Compound & Space group & Case & Method & Refractive index at 193 nm on HSE06's bands & Birefringence at 193 nm on HSE06's bands \\
\hline
LiOsF₆ & R3̄ & wavelength: 193 & hybrid DFT (HSE06) & 2.48 & 0.132 \\
MgCr₂Se₄ & C2/m & wavelength: 193 & hybrid DFT (HSE06) & 2.08 & 0.542 \\